First-principles data

Compound & Symmetry & System & Theory & Result \\
\hline
BaZn3Al2 & P6/mmm & spin-orbit: if heavy & DFT-r2SCAN & resistivity at 300 K of a square wire 8 nm wide in r2SCAN, with any correction for spin-orbit coupling 29.0 μΩ cm \\
CSiV2 & P63/mmc & - & DFT-r2SCAN & resistivity at 300 K of a square wire 8 nm wide in r2SCAN, with any correction for spin-orbit coupling 41.8 μΩ cm; Drude lifetime of the electrons at 300 K in r2SCAN, with any correction for spin-orbit coupling 18.3 fs; phonon-limited resistivity at 77 K by Ziman's formula in r2SCAN, with any correction for spin-orbit coupling 1.51 μΩ cm; plasma energy in r2SCAN, with any correction for spin-orbit coupling 3.47 eV; rise of the phonon-limited resistivity with temperature at 300 K in r2SCAN, with any correction for spin-orbit coupling 0.466 % per K; ratio of the highest to the lowest resistivity by direction in r2SCAN, with any correction for spin-orbit coupling 1.10 \\
N5Sc6 & C2/m & - & DFT-r2SCAN & resistivity at 300 K of a square wire 8 nm wide in r2SCAN, with any correction for spin-orbit coupling 44.3 μΩ cm; Drude lifetime of the electrons at 300 K in r2SCAN, with any correction for spin-orbit coupling 27.8 fs; phonon-limited resistivity at 77 K by Ziman's formula in r2SCAN, with any correction for spin-orbit coupling 0.55 μΩ cm; plasma energy in r2SCAN, with any correction for spin-orbit coupling 3.03 eV; rise of the phonon-limited resistivity with temperature at 300 K 0.520 % per K; ratio of the highest to the lowest resistivity by direction in r2SCAN, with any correction for spin-orbit coupling 1.30 \\
InMgNa2 & F-43m & - & DFT-r2SCAN & resistivity at 300 K of a square wire 8 nm wide in r2SCAN, with any correction for spin-orbit coupling 34.3 μΩ cm; Drude lifetime of the electrons at 300 K in r2SCAN, with any correction for spin-orbit coupling 13.0 fs; phonon-limited resistivity at 77 K by Ziman's formula in r2SCAN, with any correction for spin-orbit coupling 2.90 μΩ cm; plasma energy in r2SCAN, with any correction for spin-orbit coupling 5.00 eV; rise of the phonon-limited resistivity with temperature at 300 K in r2SCAN, with any correction for spin-orbit coupling 0.350 % per K; ratio of the highest to the lowest resistivity by direction in r2SCAN, with any correction for spin-orbit coupling 1.00 \\
ordered Zr0.25Ti0.75N & Cmmm & - & DFT-r2SCAN & resistivity at 300 K of a square wire 8 nm wide in r2SCAN, with any correction for spin-orbit coupling 25.3 μΩ cm; Drude lifetime of the electrons at 300 K in r2SCAN, with any correction for spin-orbit coupling 4.5 fs; phonon-limited resistivity at 77 K by Ziman's formula in r2SCAN, with any correction for spin-orbit coupling 1.90 μΩ cm; plasma energy in r2SCAN, with any correction for spin-orbit coupling 7.23 eV; rise of the phonon-limited resistivity with temperature at 300 K in r2SCAN, with any correction for spin-orbit coupling 0.420 % per K; ratio of the highest to the lowest resistivity by direction 1.07 \\
N2Ti3 & R-3c & - & DFT-r2SCAN & resistivity at 300 K of a square wire 8 nm wide in r2SCAN, with any correction for spin-orbit coupling 49.0 μΩ cm; Drude lifetime of the electrons at 300 K in r2SCAN, with any correction for spin-orbit coupling 12.7 fs; phonon-limited resistivity at 77 K by Ziman's formula in r2SCAN, with any correction for spin-orbit coupling 2.91 μΩ cm; plasma energy in r2SCAN, with any correction for spin-orbit coupling 2.93 eV; rise of the phonon-limited resistivity with temperature at 300 K in r2SCAN, with any correction for spin-orbit coupling 0.442 % per K; ratio of the highest to the lowest resistivity by direction in r2SCAN, with any correction for spin-orbit coupling 1.47 \\
C15 CaPd2 & Fd-3m & - & DFT-r2SCAN & resistivity at 300 K of a square wire 8 nm wide in r2SCAN, with any correction for spin-orbit coupling 41.2 μΩ cm; Drude lifetime of the electrons at 300 K in r2SCAN, with any correction for spin-orbit coupling 16.6 fs; phonon-limited resistivity at 77 K by Ziman's formula in r2SCAN, with any correction for spin-orbit coupling 4.10 μΩ cm; plasma energy in r2SCAN, with any correction for spin-orbit coupling 3.82 eV; rise of the phonon-limited resistivity with temperature at 300 K in r2SCAN, with any correction for spin-orbit coupling 0.346 % per K; ratio of the highest to the lowest resistivity by direction 1.00 \\
Nb3Ni & Pm-3n & - & DFT-r2SCAN & resistivity at 300 K of a square wire 8 nm wide in r2SCAN, with any correction for spin-orbit coupling 115.4 μΩ cm; Drude lifetime of the electrons at 300 K in r2SCAN, with any correction for spin-orbit coupling 4.8 fs; phonon-limited resistivity at 77 K by Ziman's formula in r2SCAN, with any correction for spin-orbit coupling 15.69 μΩ cm; plasma energy in r2SCAN, with any correction for spin-orbit coupling 3.23 eV; rise of the phonon-limited resistivity with temperature at 300 K in r2SCAN, with any correction for spin-orbit coupling 0.360 % per K; ratio of the highest to the lowest resistivity by direction in r2SCAN, with any correction for spin-orbit coupling 1.00 \\
La2NiN & Cmcm & - & DFT-r2SCAN & resistivity at 300 K of a square wire 8 nm wide in r2SCAN, with any correction for spin-orbit coupling 38.9 μΩ cm; Drude lifetime of the electrons at 300 K in r2SCAN, with any correction for spin-orbit coupling 8.2 fs; phonon-limited resistivity at 77 K by Ziman's formula in r2SCAN, with any correction for spin-orbit coupling 8.59 μΩ cm; plasma energy in r2SCAN, with any correction for spin-orbit coupling 3.41 eV; rise of the phonon-limited resistivity with temperature at 300 K in r2SCAN, with any correction for spin-orbit coupling 0.363 % per K; ratio of the highest to the lowest resistivity by direction 8.92 \\
CrB-type ScSi & - & - & DFT-r2SCAN & resistivity at 300 K of a square wire 8 nm wide in r2SCAN, with any correction for spin-orbit coupling 13.5 μΩ cm; Drude lifetime of the electrons at 300 K in r2SCAN, with any correction for spin-orbit coupling 17.2 fs; phonon-limited resistivity at 77 K by Ziman's formula 1.43 μΩ cm; plasma energy in r2SCAN, with any correction for spin-orbit coupling 4.01 eV; rise of the phonon-limited resistivity with temperature at 300 K in r2SCAN, with any correction for spin-orbit coupling 0.411 % per K; ratio of the highest to the lowest resistivity by direction in r2SCAN, with any correction for spin-orbit coupling 5.42 \\
Ba4O3 & R-3m & - & DFT-r2SCAN & resistivity at 300 K of a square wire 8 nm wide in r2SCAN, with any correction for spin-orbit coupling 87.8 μΩ cm; Drude lifetime of the electrons at 300 K in r2SCAN, with any correction for spin-orbit coupling 10.4 fs; phonon-limited resistivity at 77 K by Ziman's formula in r2SCAN, with any correction for spin-orbit coupling 14.73 μΩ cm; plasma energy in r2SCAN, with any correction for spin-orbit coupling 2.38 eV; rise of the phonon-limited resistivity with temperature at 300 K in r2SCAN, with any correction for spin-orbit coupling 0.359 % per K; ratio of the highest to the lowest resistivity by direction 3.27 \\
CN3Zr4 & R-3m & - & DFT-r2SCAN & resistivity at 300 K of a square wire 8 nm wide in r2SCAN, with any correction for spin-orbit coupling 26.2 μΩ cm; Drude lifetime of the electrons at 300 K in r2SCAN, with any correction for spin-orbit coupling 5.9 fs; phonon-limited resistivity at 77 K by Ziman's formula in r2SCAN, with any correction for spin-orbit coupling 1.47 μΩ cm; plasma energy in r2SCAN, with any correction for spin-orbit coupling 6.98 eV; rise of the phonon-limited resistivity with temperature at 300 K in r2SCAN, with any correction for spin-orbit coupling 0.437 % per K; ratio of the highest to the lowest resistivity by direction in r2SCAN, with any correction for spin-orbit coupling 1.29 \\
P2Pd7Zn & I4/mmm & - & DFT-r2SCAN & resistivity at 300 K of a square wire 8 nm wide in r2SCAN, with any correction for spin-orbit coupling 31.1 μΩ cm; Drude lifetime of the electrons at 300 K in r2SCAN, with any correction for spin-orbit coupling 12.8 fs; phonon-limited resistivity at 77 K by Ziman's formula in r2SCAN, with any correction for spin-orbit coupling 3.11 μΩ cm; plasma energy in r2SCAN, with any correction for spin-orbit coupling 4.70 eV; rise of the phonon-limited resistivity with temperature at 300 K in r2SCAN, with any correction for spin-orbit coupling 0.359 % per K; ratio of the highest to the lowest resistivity by direction in r2SCAN, with any correction for spin-orbit coupling 1.28 \\
AsCa2 & R-3m & spin-orbit: if heavy & DFT-r2SCAN & resistivity at 300 K of a square wire 8 nm wide in r2SCAN, with any correction for spin-orbit coupling 144.1 μΩ cm \\
Ag4Mg3 & I4/mmm & - & DFT-r2SCAN & resistivity at 300 K of a square wire 8 nm wide in r2SCAN, with any correction for spin-orbit coupling 13.8 μΩ cm; Drude lifetime of the electrons at 300 K in r2SCAN, with any correction for spin-orbit coupling 16.3 fs; phonon-limited resistivity at 77 K by Ziman's formula in r2SCAN, with any correction for spin-orbit coupling 0.91 μΩ cm; plasma energy in r2SCAN, with any correction for spin-orbit coupling 8.03 eV; rise of the phonon-limited resistivity with temperature at 300 K in r2SCAN, with any correction for spin-orbit coupling 0.352 % per K; ratio of the highest to the lowest resistivity by direction 1.02 \\
CaNbO3 & Pnma & - & DFT-r2SCAN & resistivity at 300 K of a square wire 8 nm wide in r2SCAN, with any correction for spin-orbit coupling 35.9 μΩ cm; Drude lifetime of the electrons at 300 K in r2SCAN, with any correction for spin-orbit coupling 12.4 fs; phonon-limited resistivity at 77 K by Ziman's formula in r2SCAN, with any correction for spin-orbit coupling 1.58 μΩ cm; plasma energy in r2SCAN, with any correction for spin-orbit coupling 4.06 eV; rise of the phonon-limited resistivity with temperature at 300 K 0.463 % per K; ratio of the highest to the lowest resistivity by direction in r2SCAN, with any correction for spin-orbit coupling 1.25 \\
NiZn4 & P213 & spin-orbit: if heavy & DFT-r2SCAN & resistivity at 300 K of a square wire 8 nm wide in r2SCAN, with any correction for spin-orbit coupling 35.6 μΩ cm \\
La2PPd4Si3 & P4mm & - & DFT-r2SCAN & resistivity at 300 K of a square wire 8 nm wide in r2SCAN, with any correction for spin-orbit coupling 25.2 μΩ cm; Drude lifetime of the electrons at 300 K in r2SCAN, with any correction for spin-orbit coupling 9.4 fs; phonon-limited resistivity at 77 K by Ziman's formula in r2SCAN, with any correction for spin-orbit coupling 4.16 μΩ cm; plasma energy in r2SCAN, with any correction for spin-orbit coupling 4.64 eV; rise of the phonon-limited resistivity with temperature at 300 K 0.363 % per K; ratio of the highest to the lowest resistivity by direction in r2SCAN, with any correction for spin-orbit coupling 2.02 \\
Na2CdIn & Pmma & spin-orbit: if heavy & DFT-r2SCAN & resistivity at 300 K of a square wire 8 nm wide in r2SCAN, with any correction for spin-orbit coupling 39.1 μΩ cm \\
CCl8Sc5 & C2/m & - & DFT-r2SCAN & resistivity at 300 K of a square wire 8 nm wide in r2SCAN, with any correction for spin-orbit coupling 39.2 μΩ cm; Drude lifetime of the electrons at 300 K in r2SCAN, with any correction for spin-orbit coupling 13.2 fs; phonon-limited resistivity at 77 K by Ziman's formula in r2SCAN, with any correction for spin-orbit coupling 14.10 μΩ cm; plasma energy in r2SCAN, with any correction for spin-orbit coupling 1.93 eV; rise of the phonon-limited resistivity with temperature at 300 K 0.376 % per K; ratio of the highest to the lowest resistivity by direction in r2SCAN, with any correction for spin-orbit coupling 82.47 \\
Ge3Y5 & P63/mcm & - & DFT-r2SCAN & resistivity at 300 K of a square wire 8 nm wide in r2SCAN, with any correction for spin-orbit coupling 146.4 μΩ cm; Drude lifetime of the electrons at 300 K 14.6 fs; phonon-limited resistivity at 77 K by Ziman's formula in r2SCAN, with any correction for spin-orbit coupling 21.91 μΩ cm; plasma energy in r2SCAN 1.65 eV; rise of the phonon-limited resistivity with temperature at 300 K in r2SCAN, with any correction for spin-orbit coupling 0.354 % per K; ratio of the highest to the lowest resistivity by direction in r2SCAN, with any correction for spin-orbit coupling 1.05 \\
Ge2Sc & Cmcm & - & DFT-r2SCAN & resistivity at 300 K of a square wire 8 nm wide in r2SCAN, with any correction for spin-orbit coupling 24.4 μΩ cm; Drude lifetime of the electrons at 300 K in r2SCAN, with any correction for spin-orbit coupling 8.1 fs; phonon-limited resistivity at 77 K by Ziman's formula in r2SCAN, with any correction for spin-orbit coupling 2.95 μΩ cm; plasma energy in r2SCAN, with any correction for spin-orbit coupling 5.58 eV; rise of the phonon-limited resistivity with temperature at 300 K in r2SCAN, with any correction for spin-orbit coupling 0.363 % per K; ratio of the highest to the lowest resistivity by direction in r2SCAN, with any correction for spin-orbit coupling 2.43 \\
Ca2RhZn6 & P-3m1 & - & DFT-r2SCAN & resistivity at 300 K of a square wire 8 nm wide in r2SCAN, with any correction for spin-orbit coupling 40.4 μΩ cm; Drude lifetime of the electrons at 300 K in r2SCAN, with any correction for spin-orbit coupling 9.6 fs; phonon-limited resistivity at 77 K by Ziman's formula in r2SCAN, with any correction for spin-orbit coupling 4.39 μΩ cm; plasma energy in r2SCAN, with any correction for spin-orbit coupling 4.72 eV; rise of the phonon-limited resistivity with temperature at 300 K in r2SCAN, with any correction for spin-orbit coupling 0.350 % per K; ratio of the highest to the lowest resistivity by direction in r2SCAN, with any correction for spin-orbit coupling 1.07 \\
B4C4Nb7 & Immm & - & DFT-r2SCAN & resistivity at 300 K of a square wire 8 nm wide in r2SCAN, with any correction for spin-orbit coupling 36.7 μΩ cm; Drude lifetime of the electrons at 300 K in r2SCAN, with any correction for spin-orbit coupling 12.0 fs; phonon-limited resistivity at 77 K by Ziman's formula in r2SCAN, with any correction for spin-orbit coupling 2.92 μΩ cm; plasma energy in r2SCAN, with any correction for spin-orbit coupling 3.83 eV; rise of the phonon-limited resistivity with temperature at 300 K in r2SCAN, with any correction for spin-orbit coupling 0.420 % per K; ratio of the highest to the lowest resistivity by direction in r2SCAN, with any correction for spin-orbit coupling 3.34 \\
NbSi & Cmcm & - & DFT-r2SCAN & resistivity at 300 K of a square wire 8 nm wide in r2SCAN, with any correction for spin-orbit coupling 32.0 μΩ cm; Drude lifetime of the electrons at 300 K in r2SCAN, with any correction for spin-orbit coupling 5.2 fs; phonon-limited resistivity at 77 K by Ziman's formula in r2SCAN, with any correction for spin-orbit coupling 5.48 μΩ cm; plasma energy in r2SCAN, with any correction for spin-orbit coupling 5.52 eV; rise of the phonon-limited resistivity with temperature at 300 K in r2SCAN, with any correction for spin-orbit coupling 0.361 % per K; ratio of the highest to the lowest resistivity by direction in r2SCAN, with any correction for spin-orbit coupling 1.71 \\
Be2Rh & Fddd & - & DFT-r2SCAN & resistivity at 300 K of a square wire 8 nm wide in r2SCAN, with any correction for spin-orbit coupling 20.7 μΩ cm; Drude lifetime of the electrons at 300 K in r2SCAN, with any correction for spin-orbit coupling 8.4 fs; phonon-limited resistivity at 77 K by Ziman's formula in r2SCAN, with any correction for spin-orbit coupling 1.87 μΩ cm; plasma energy in r2SCAN, with any correction for spin-orbit coupling 5.64 eV; rise of the phonon-limited resistivity with temperature at 300 K in r2SCAN, with any correction for spin-orbit coupling 0.424 % per K; ratio of the highest to the lowest resistivity by direction in r2SCAN, with any correction for spin-orbit coupling 1.83 \\
B2Ru & Pmmn & - & DFT-r2SCAN & resistivity at 300 K of a square wire 8 nm wide in r2SCAN, with any correction for spin-orbit coupling 40.6 μΩ cm; Drude lifetime of the electrons at 300 K in r2SCAN, with any correction for spin-orbit coupling 13.0 fs; phonon-limited resistivity at 77 K by Ziman's formula in r2SCAN, with any correction for spin-orbit coupling 2.83 μΩ cm; plasma energy in r2SCAN, with any correction for spin-orbit coupling 3.65 eV; rise of the phonon-limited resistivity with temperature at 300 K 0.425 % per K; ratio of the highest to the lowest resistivity by direction in r2SCAN, with any correction for spin-orbit coupling 1.69 \\
Sc3Ti2N4 & C2/m & - & DFT-r2SCAN & resistivity at 300 K of a square wire 8 nm wide in r2SCAN, with any correction for spin-orbit coupling 52.8 μΩ cm; Drude lifetime of the electrons at 300 K in r2SCAN, with any correction for spin-orbit coupling 15.6 fs; phonon-limited resistivity at 77 K by Ziman's formula in r2SCAN, with any correction for spin-orbit coupling 1.85 μΩ cm; plasma energy in r2SCAN, with any correction for spin-orbit coupling 2.73 eV; rise of the phonon-limited resistivity with temperature at 300 K in r2SCAN, with any correction for spin-orbit coupling 0.481 % per K; ratio of the highest to the lowest resistivity by direction in r2SCAN, with any correction for spin-orbit coupling 1.64 \\
N5Zr8 & P-4m2 & - & DFT-r2SCAN & resistivity at 300 K of a square wire 8 nm wide in r2SCAN, with any correction for spin-orbit coupling 50.7 μΩ cm; Drude lifetime of the electrons at 300 K in r2SCAN, with any correction for spin-orbit coupling 8.8 fs; phonon-limited resistivity at 77 K by Ziman's formula in r2SCAN, with any correction for spin-orbit coupling 5.98 μΩ cm; plasma energy in r2SCAN, with any correction for spin-orbit coupling 3.16 eV; rise of the phonon-limited resistivity with temperature at 300 K 0.421 % per K; ratio of the highest to the lowest resistivity by direction in r2SCAN, with any correction for spin-orbit coupling 1.91 \\
BCMo2 & Cmcm & - & DFT-r2SCAN & resistivity at 300 K of a square wire 8 nm wide in r2SCAN, with any correction for spin-orbit coupling 50.1 μΩ cm; Drude lifetime of the electrons at 300 K in r2SCAN, with any correction for spin-orbit coupling 4.8 fs; phonon-limited resistivity at 77 K by Ziman's formula in r2SCAN, with any correction for spin-orbit coupling 7.88 μΩ cm; plasma energy in r2SCAN, with any correction for spin-orbit coupling 4.87 eV; rise of the phonon-limited resistivity with temperature at 300 K in r2SCAN, with any correction for spin-orbit coupling 0.364 % per K; ratio of the highest to the lowest resistivity by direction 1.77 \\
C3Mo2Ti2 & C2/m & - & DFT-r2SCAN & resistivity at 300 K of a square wire 8 nm wide in r2SCAN, with any correction for spin-orbit coupling 31.8 μΩ cm; Drude lifetime of the electrons at 300 K in r2SCAN, with any correction for spin-orbit coupling 13.9 fs; phonon-limited resistivity at 77 K by Ziman's formula in r2SCAN, with any correction for spin-orbit coupling 1.79 μΩ cm; plasma energy in r2SCAN, with any correction for spin-orbit coupling 4.04 eV; rise of the phonon-limited resistivity with temperature at 300 K in r2SCAN, with any correction for spin-orbit coupling 0.448 % per K; ratio of the highest to the lowest resistivity by direction 1.92 \\
Ti3SiN2 & P63/mmc & - & DFT-r2SCAN & resistivity at 300 K of a square wire 8 nm wide in r2SCAN, with any correction for spin-orbit coupling 65.4 μΩ cm; Drude lifetime of the electrons at 300 K in r2SCAN, with any correction for spin-orbit coupling 9.2 fs; phonon-limited resistivity at 77 K by Ziman's formula 3.96 μΩ cm; plasma energy in r2SCAN, with any correction for spin-orbit coupling 3.17 eV; rise of the phonon-limited resistivity with temperature at 300 K in r2SCAN, with any correction for spin-orbit coupling 0.447 % per K; ratio of the highest to the lowest resistivity by direction in r2SCAN, with any correction for spin-orbit coupling 1.24 \\